Calculated properties

We ran r²SCAN on r²SCAN+rVV10 geometries on a surface O atom (bonded to 2 La, and to Al of the adsorbate; 0.1 Å below the adsorbate-free surface's top heavy atom; one of 2 alike) beside the adsorbed product of the step O-H* + O-AlMeCl* → (O)2AlCl* + CH4 (earlier: AlMe2Cl monomer binds at O-H and loses Me as CH4) on hydroxylated hexagonal La₂O₃(0001) with a surface OH concentration of 10.0 × 10¹⁴ cm⁻² (adsorbed at an areal density of 0.83/nm²) (remark: one of several forms of this termination; the surface is metastable, as it has a lower form; the product may have lower forms; a little less sure, as it converged slowly) and found that its Bader charge of O (with the core hole, counting its charge) is -0.88 e. We ran r²SCAN+rVV10 on a shorted capacitor of tetragonal (P4mm) PbZr0.5Ti0.5O3 (001) between LaO-ended LaNiO3(001) electrodes (17 cation planes thick, ending in (Zr,Ti)O2, ordered alloy, cubic perovskite LaNiO3 strained to fit the film, abrupt single-domain model, at the interface that the polarization points away from) (remark: not checked against measurements; the electrode is strained by up to 5.1%) and found that its areal density of contacts from the film's O to the electrode's La is 25.2 per nm², its shortest length of contacts from the film's O to the electrode's La is 2.65 Å, its mean length of contacts from the film's O to the electrode's La is 2.65 Å, its areal density of contacts from the film's Zr to the electrode's La is 12.6 per nm², its shortest length of contacts from the film's Zr to the electrode's La is 3.49 Å and its mean length of contacts from the film's Zr to the electrode's La is 3.49 Å. When the gas-phase dissociation IrCp(NCMe) → IrCp + MeCN (NCMe: acetonitrile) is calculated with B2GP-PLYP-D3(BJ)//ωB97X-D3(BJ) (remark: not checked against measurements), the bond dissociation energy at 0 K is 3.26 eV. We ran r²SCAN molecular dynamics on one impact of a neutral 25 eV Cl atom on Ru(0001) without adsorbates (incidence: normal, impact parameters: 0.77 Å (first-layer Ru) and 1.30 Å (Ru, 2.0 Å deep), slab temperature: 0 K, depth origin: topmost host atom, positive downward) (remark: one trajectory, not a mean) and found that its depth of the projectile (at 0.7 fs) is -3.31 Å, its depth of the projectile (at 5.9 fs) is -2.68 Å, its depth of the projectile (at 11 fs) is -2.05 Å, its depth of the projectile (at 16.3 fs) is -1.42 Å, its depth of the projectile (at 20.2 fs) is -1.10 Å and its depth of the projectile (at 24.1 fs) is -0.98 Å. We ran HSE06 ΔSCF on r²SCAN geometries on an In atom (with a share of the trapped electrons; neighbours O at 2.14, 2.15, 2.24, 2.37 and 2.50 Å; nearest metal In at 2.77 Å; 2.98 Å from the defect) at interstitial H (charge -1; as a hydroxyl; nearest metals Ga at 2.4 Å, In at 2.7 Å, In at 2.8 Å, Ga at 2.8 Å and In at 3.0 Å) in In-Ga-O in the amorphous phase (In:Ga at. ratio 2:1) (remark: not checked against measurements; a learned potential made the glass; it may ionize in a larger cell; metals trap two of the electrons, and in HSE06 such forms are almost never as stable as charge +1; without the cell's charged background, about 0.2 eV higher per unit of positive charge) and found that its core-level In 3d binding-energy shift (relative to its element's mean in the defect-free film) is -0.57 eV. When the reaction SiH4* → SiH3* + H* on Ni/Si-terminated NiSi(111) precovered with 2.6 PF3 per nm² (1.16 nm² cell) is calculated with r²SCAN+rVV10//rev-vdW-DF2 (remark: the same calculation in rev-vdW-DF2 missed its lab check on clean surfaces' barriers), the activation barrier from the adsorbed reactant is 0.26 eV, the reverse activation barrier from the separately adsorbed products is 1.87 eV and the energy of the transition state relative to the gas-phase reactant is -0.07 eV. We ran r²SCAN+rVV10 on the etch step (*NH)(*O)Si(OH)2 + H2O(g) → (*O)Si(OH)3 + *NH2 (H2O breaking the Si-N back bond; once the site has reacted with 1 H2O) on a-Si₂N₂O with coverages of 1.7 nm⁻² for NH₂, 3.4 nm⁻² for OH and 3.4 nm⁻² for NH (scission of the 1.71 Å bond at the Si with starting bonds Si-O 1.62, 1.63, 1.66 Å and Si-N 1.71 Å, in-plane cell area 1.18 nm²) (remark: one patch of a glass that a learned potential made; one site of one small amorphous model; the surface is metastable, as it has a lower form) and found that its zero-point correction to the activation barrier (from the adsorbed state) is -0.08 eV, its zero-point correction to the transition-state energy (relative to the separated reactants) is 0.01 eV and its zero-point correction to the adsorption energy before reaction is 0.09 eV. When a C atom (bonded to 3 H and N; one of 4 alike) of intact adsorbed SiMe2(NMe2)2 on uncovered (111) face of aluminum (adsorbed at an areal density of 0.91/nm²) is calculated with r²SCAN ΔSCF on r²SCAN+rVV10 geometries (remark: not checked against measurements; the hole is probably overscreened in this small cell), the core-level C 1s binding-energy shift (relative to C bonded to 3 H and N in gaseous SiMe2(NMe2)2, after adding the adsorbate-free surface's work function) is -0.54 eV and the final-state (screening) part of the C 1s shift (relative to C bonded to 3 H and N in gaseous SiMe2(NMe2)2, after adding the adsorbate-free surface's work function) is -2.11 eV. When a freestanding (112) thin film (t = 1.37 nm) of titanium trialuminide (space group I4/mmm) (D0₂₂ structure, 6 atomic layers, 300 K, current along [1-10]) is calculated with RPBE on rescaled r²SCAN geometries (remark: not checked against measurements; functionals differ widely on its moments), the ballistic conductance per width (Fermi level shifted by -0.2 eV) is 7.07 G₀/nm, the ballistic conductance per width (Fermi level shifted by -0.1 eV) is 6.29 G₀/nm, the ballistic conductance per width (Fermi level shifted by +0.1 eV) is 6.14 G₀/nm and the ballistic conductance per width (Fermi level shifted by +0.2 eV) is 4.98 G₀/nm. When a nearest-neighbor Sc_Si–Oᵢ pair in 4H-carborundum (4H polytype, charge 0, spin 1/2, on the quasi-cubic site of Si, about Cs symmetry, nucleus: Si with 1 O at 1.66 Å and 3 C at 1.84 to 1.86 Å, 2.66 Å from the atom with the most spin) is calculated with r²SCAN on HSE06 geometries (remark: the isotropic part lacks core polarization), the isotropic ²⁹Si hyperfine coupling a is -37.7 MHz and the axial ²⁹Si hyperfine coupling b (A∥ = a + 2b) is -4.46 MHz. We ran RPBE//rev-vdW-DF2 on the reaction CH3CCHC(CH3)O* → CH3CCHCCH3* + O* on Co/Si-terminated CoSi2(110) (remark: not checked against measurements) and found that its reaction energy (each species adsorbed separately) is -1.53 eV. When an O atom (of a hydroxyl; neighbours Zn at 1.88 Å (which has 4 O), Zn at 1.97 Å (5 O); H at 0.972 Å; 0.97 Å from the defect) at interstitial H (charge +1; as a hydroxyl; nearest metals Zn at 2.3 Å, Zn at 2.5 Å, Zn at 2.8 Å, Ga at 3.1 Å and Zn at 3.1 Å) in a-In–Ga–Zn–O with cation ratio In:Ga:Zn = 3:1:2 (broadened by 1 eV, energy scale aligned to the experimental peak of ZnO) is calculated with r²SCAN with half a core hole (remark: not checked against measurements; a learned potential made the glass), the peak cross-section of the O K-edge absorption (1st of 3 peaks) is 1.36 Mb, the peak cross-section of the O K-edge absorption (2nd of 3 peaks) is 0.82 Mb and the peak cross-section of the O K-edge absorption (3rd of 3 peaks) is 0.55 Mb. When a wurtzite Al₀.₆₇Sc₀.₃₃N(0001) film sandwiched between two Mo(110) electrodes under short-circuit boundary conditions (8 cation planes thick, ordered alloy with zigzag chains of the rarer cation, bcc Mo strained to fit the film, single domain, with Ti in place of the metal of the electrode's first plane at its top interface) is calculated with r²SCAN+rVV10 (remark: not checked against measurements; an interface reacted; such voltages were far off in lab checks, mostly with the wrong sign), the built-in voltage (top electron barrier minus bottom, at zero displacement field) is -0.58 V. When nitrogen on the oxygen site near the interface of a-Al₂O₃ on a-In₃GaZn₂O₈ (a-In₃GaZn₂O₈ side, 2.4 Å from interface 1, local coordination 2 Ga + 1 Zn) is calculated with HSE (remark: one site in one model), the net spin moment (charge state +3) is 2 μB, the length of the N atom's shortest bond, to O (charge state +3) is 1.214 Å, the intrinsic atomic orbital (IAO) charge of the N atom (charge state +3) is -0.16 e and the largest Hirshfeld spin of one atom, on O (charge state +3) is 0.82 μB. When initially bare anatase TiO2(001), after replacing 0.8 O per nm² by S (1.28 nm² cell) is calculated with r²SCAN+rVV10 (remark: from a provisional projection; the starting surface has a lower form), the mean S-Ti ICOHP (added S bonded to 2 Ti) is -3.86 eV and the mean S-Ti bond order ICOBI (added S bonded to 2 Ti) is 0.93. We ran r²SCAN on Pb on Zn's site in wurtzite ZnO (space group P63mc) (in its lowest form at each charge) (remark: not checked against measurements) and found that its transition level above valence band (+2/+1) is 0.06 eV, its pressure coefficient of the transition level's height above the valence band (+2/+1) is -10 meV/GPa and its pressure coefficient of the transition level's depth below the conduction band (+2/+1) is 20 meV/GPa.